Simulation summary

Task: estimate the HSE06 + spin-orbit coupling result for the Ge0.8125Si0.1875/Ge heterojunction, pseudomorphic on Si0.0625Ge0.9375(001).
Answer: ΔE_c (second layer relative to the first layer) -0.00291 eV, ΔE_v (first layer relative to the second layer) -0.144 eV, calculated energy gap of the first layer 0.859 eV and calculated energy gap of the second layer 0.712 eV

Q: What does r²SCAN+rVV10 give for ZnIn2Te4 (100) on YInO3 (10-10)?
A: The separation work is 0.375 J/m², the shortest nearest-neighbor distance across the interface is 2.79 angstrom and the interfacial dipole shift is 0.373 eV.